| Crystal | Space group | Case | Functional | Remark | Result |
|---|---|---|---|---|---|
| Y$_{4}$AuAl$_{3}$(110) | P4/mmm | film 10.1 angstroms in thickness | r²SCAN+SOC | doubtful: it includes the strain energy of another functional's geometry | γ$_{surf}$ 1.11 J/m^2 |
| FeCoPt | Imm2 | (100) surface, 6.6 Å film | DFT-PBEsol | - | calculated bandgap 0.00 eV |
| PdAgSn$_{2}$ | P-3m1 | - | DFT (r2SCAN) | - | heat of formation -0.21 eV atom⁻¹ |
| Ca$_{4}$S$_{3}$(10-11) | R-3m | film 3.4 angstroms in thickness | DFT (r2SCAN) | - | electronic density of states near the Fermi level (within about 0.2 eV) 0.416 states/eV per atom |
| FeSb$_{2}$O$_{6}$(100) | P4$_{2}$/mnm | film 4.7 angstroms in thickness | DFT (r2SCAN) | - | electronic density of states near the Fermi level (within about 0.2 eV) 0.172 states/eV per atom; degree of spin polarisation around E$_{F}$ -58.47 % |
| IrRhNi$_{2}$(100) | I-4m2 | film 5.4 angstroms in thickness | r²SCAN+rVV10 | - | γ$_{surf}$ 3.15 J/m^2 |
| NbW$_{2}$(010) | Cmmm | film 13.5 angstroms in thickness | hybrid DFT (HSE06) | - | work function 4.65 eV |
| Co$_{3}$N | P6$_{3}$22 | cobalt-site silicon, 1-in-18 replacement | MACE-MPA-0 (machine-learned potential) | - | substitution energy -0.54 eV |
| Sr5Ca | Pmmn | - | PET-OMat-S (machine-learned potential) | - | atomic volume 52.6 A^3/atom |
| ordered Ga$_{0.25}$Al$_{0.75}$P$_{0.25}$As$_{0.75}$ | Pmm2 | gallium-site indium, 1-in-4 replacement | DFT (r2SCAN) | - | substitution energy 0.22 eV |
| hexagonal HfB$_{2}$(11-20) | - | film 10.9 angstroms in thickness | DFT-PBEsol | - | γ$_{surf}$ 4.03 J/m^2 |
| Y$_{5}$Sn$_{3}$(101) | I4/mcm | film 5.4 angstroms in thickness | DFT-PBEsol | - | work function 3.30 eV |